Computed values

## amorphous InGaZnO4 of low density (5.53 g/cm³), In atom (bonded to 5 O; to 6 O without the defect; 2.62 Å from the defect) at an O vacancy (charge +2; the missing O was bonded to 2 In and 2 Ga; nearest metals In at 2.3 Å, Ga at 2.5 Å, In at 2.6 Å, Ga at 3.0 Å and Ga at 3.3 Å)
HSE06 on r2SCAN geometries results
remark: such values missed their lab check, which had only other elements; a learned potential made the glass
¹¹⁵In nuclear quadrupole coupling constant (C_Q): 151 MHz